- bare TiN(100), W atom (in C10H24N3W; bonded to 3 N, and to N of the surface) of the adsorbed product of the step W(NtBu)2(NMe2)2 → W(NtBu)2(NMe2)* + NMe2*, coverage 0.86 per nm²: r²SCAN on r²SCAN+rVV10 geometries (remark: the product may have lower forms) ground-state partial charge on W from Bader analysis 1.83 e, q_Bader(W) with the core hole (hole charge included) 1.42 e, Bader electrons gained by the adsorbate upon core-hole creation (overestimates the charge transfer) 1.09
- bare W(110), surface W atom (bonded to H and 10 W, and to Si of the adsorbate; level with the adsorbate-free surface's top heavy atom; one of 4 alike) beside intact adsorbed Si2H6, coverage 0.88 per nm²: r²SCAN on r²SCAN+rVV10 geometries (remark: partly dissociated, with a bond stretched by over 18%; at best metastable, as a reacted form is lower) ground-state partial charge on W from Bader analysis 0.17 e, q_Bader(W) with the core hole (hole charge included) -0.47 e, initial-state W 4f7/2 CLS range over like atoms (max − min) 0.15 eV
- ordered Hf0.5Zr0.5O2 (space group Pc), W_Hf-Al_Hf pair, polar orthorhombic phase, Hf and Zr in alternate (001) planes, charge +1, atom: W with 7 O at 1.84 to 2.24 Å, part of the defect: r2SCAN meta-GGA ground-state q_Bader(W) 3.06 e
- Al3Nb (space group I4/mmm), vacancy-assisted W migration, initial configuration W on Al site plus V(Al), ground-state pair has W shifted to the Nb site: r2SCAN meta-GGA Bader charge on W in the most stable configuration -2.74 e, m_W, lowest-energy state 0 Bohr magnetons, defect relaxation volume in the ground state -1.9 Å3, shortest W–Al interatomic distance in the most stable configuration 2.63 Å, shortest W–Nb interatomic distance in the most stable configuration 2.73 Å